Calculated properties

Formula; Case; Theory; Remark; Binding energy of occupied level 16 counted down from the HOMO, degenerate levels counted once [eV]; Binding energy of occupied level 17 counted down from the HOMO, degenerate levels counted once [eV]; Binding energy of occupied level 18 counted down from the HOMO, degenerate levels counted once [eV]; Binding energy of occupied level 19 counted down from the HOMO, degenerate levels counted once [eV]; Binding energy of occupied level 20 counted down from the HOMO, degenerate levels counted once [eV]
gaseous BMe2(NC4H8); name: dimethyl(pyrrolidino)borane; G0W0@ωB97X-D3(BJ)//ωB97X-D3(BJ); not checked against measurements; 21.6; 22.4; 23.4; 24.4; 28.3